We ran PET-OMat-S (machine-learned potential) on Ta2Cr3Fe in R-3m and found that its incompressibility is 226 GPa.
When Ni8Ga in I4/mmm is calculated with r2SCAN+rVV10, the average volume per atom is 11 Å^3/atom.
When Lu2SSe2 in Immm (uniaxial strain ε = +1% along [001]) is calculated with DFT (PBEsol), the hole effective mass (harmonic mean over directions) is 0.327 mₑ, the elastic strain energy is 0.357 meV atom⁻¹ and the uniaxial stress σ (positive in tension) is 0.541 GPa.
When PdAl2 in Fm-3m (-0.5% biaxial strain in the (110) plane) is calculated with MEAM (force field), the average volume per atom is 16 Å^3/atom.